Computed values

At the r2SCAN level, a neutral missing N atom (v_N) in orthorhombic Zn₂TiON₂ (space group Cmc2₁) (at the N-rich extreme) shows a formation energy of 2.87 eV.
At the r2SCAN level, rhombohedral Y₂(CN₂)₃ (space group R3̄c) shows a volume of 16.2 Å³/atom.